Calculated properties

[PBEsol ΔSCF on r²SCAN+rVV10 geometries] a-HfO2 with OH coverage of 6.7 nm⁻², O atom (in C2F3O2; bonded to C, and to Hf of the surface; one of 2 alike) of reacted CF3COOH (split into C2F3O2 (on Hf) and H (on O)), surface concentration Γ = 0.84 nm⁻² (remark: its lab check passed, but had no case like this; one small patch, and a learned potential made the glass; other products may be lower): core-level O 1s binding energy (from the vacuum level of the adsorbate-free surface, calibrated to one measured line) = 536.83 eV, core-level O 1s binding-energy shift (relative to the substrate's own line) = 2.32 eV
[PBEsol ΔSCF on r²SCAN+rVV10 geometries] a-Al2O3 with OH coverage of 7.2 nm⁻², surface O atom (bonded to H and 2 Al; donating an H bond to O; 2.5 Å below the adsorbate-free surface's top heavy atom) beside reacted AlMe3 (split into C2H6Al (on O) and CH3 (on Al)), surface concentration Γ = 0.90 nm⁻² (remark: its lab check passed, but had no case like this; one small patch, and a learned potential made the glass; the surface is metastable, as it has a lower form; other products may be lower): core-level O 1s binding energy (from the vacuum level of the adsorbate-free surface, calibrated to one measured line) = 538.09 eV, core-level O 1s binding-energy shift (relative to the substrate's own line) = 2.05 eV
[PBEsol ΔSCF on r²SCAN+rVV10 geometries] dried amorphous SiO2 substrate with exposed, strained silicon sites and 1.4 × 10¹⁴ free OH groups per cm², O atom (in C5H9O2; bonded to C; accepting an H bond from O) of reacted tBuCOOH (split into C5H9O2 (on Si) and H (on O)), surface concentration Γ = 0.69 nm⁻² (remark: its lab check passed, but had no case like this; one small patch, and a learned potential made the glass; the surface is metastable, as it has a lower form; other products may be lower): core-level O 1s binding energy (from the vacuum level of the adsorbate-free surface, calibrated to one measured line) = 538.06 eV, core-level O 1s binding-energy shift (relative to the substrate's own line) = -0.11 eV